[DFT-HSE06] Al on Si's site near the interface of SiO2 on the polar faces of Al0.25Ga0.75N, 1.9 Å into the amorphous SiO2 from interface 2, the N face, (000-1), of Al0.25Ga0.75N against SiO2, at a site bonded to 1 N + 3 O (remark: one site in one model; this method missed its lab check): isotropic N-14 hyperfine coupling of the atom with the most spin (charge state 0) = 31.2 MHz
[DFT-HSE06] V_Ga near the HfO2/GaN(0001) interface, d = 3.5 Å from interface 1 into GaN, (0001) Ga-face of GaN abutting HfO2, NN: 4 N (remark: one site in one model; a broken-symmetry spin state; this method missed its lab check): isotropic N-14 hyperfine coupling of the atom with the most spin (charge state 0) = 32.9 MHz
[DFT-HSE06] •N≡Si2Ga center near the Si3N4 interface with polar GaN surfaces, a-Si3N4/GaN(0001) Ga-face, interface 1, 1.3 Å into the a-Si3N4 (remark: one site in one model; the carrier is trapped on other atoms nearby; this method missed its lab check): isotropic N-14 hyperfine coupling of the atom with the most spin (charge state 0) = 23.7 MHz
[DFT-HSE06] near-interface V_O–N defect in the a-SiO2/β-Ga2O3(-201) stack, at a depth of 1.0 Å inside the β-Ga2O3, measured from interface 1 (remark: one site in one model; this method missed its lab check): isotropic N-14 hyperfine coupling of the atom with the most spin (charge state +4) = 13.1 MHz
[DFT-HSE06] near-interface V_Ga for SiO2 on polar-face GaN, d = 3.3 Å from interface 1 into GaN, (0001) Ga-face of GaN abutting SiO2, NN: 4 N (remark: one site in one model; this method missed its lab check): isotropic N-14 hyperfine coupling of the atom with the most spin (charge state -2) = 37.7 MHz
[DFT-HSE06] N on O's site with added H near the interface of amorphous SiO2 on amorphous InGaZnO4 (model 2), within non-crystalline InGaZnO4, 3.5 Å from interface no. 2 (remark: one site in one model; the passivant doesn't stay bonded at the defect; this method missed its lab check): isotropic N-14 hyperfine coupling of the atom with the most spin (charge state +1) = 31.6 MHz
[DFT-HSE06] O vacancy with added NH near the a-HfO2/a-InGaZn4O7 interface, within non-crystalline HfO2, 0.2 Å from interface no. 1 (remark: one site in one model; the passivant doesn't stay bonded at the defect; the defect moves or rebonds away from this site; this method missed its lab check): isotropic N-14 hyperfine coupling of the atom with the most spin (charge state +5) = 15.1 MHz